{"formula": "monoclinic ZrO2", "sg": "P21/c", "case": "pair made of a Ta substitutional on Zr and a Hf substitutional on Zr, charge 0, spin 1/2, about C1 symmetry, nucleus: Zr with 7 O at 2.05 to 2.29 Å, 3.44 Å from the atom with the most spin", "xc": "DD-PBE0 on HSE06 geometries", "remark": "not checked against measurements", "CQ(⁹¹Zr) [MHz]": -22.4}
{"formula": "HfZrO4", "sg": "Pc", "case": "pair made of a La substitutional on Zr and a La substitutional on Zr, polar orthorhombic phase, Hf and Zr in alternate (001) planes, charge -1, spin 1/2, about C1 symmetry, nucleus: Zr with 7 O at 2.02 to 2.28 Å, 2.12 Å from the atom with the most spin", "xc": "r2SCAN on HSE06 geometries", "remark": "this charge is never the stable one", "CQ(⁹¹Zr) [MHz]": 39.5, "∫(ρ↑ − ρ↓) dV over the atom's Voronoi cell [electrons]": -0.012}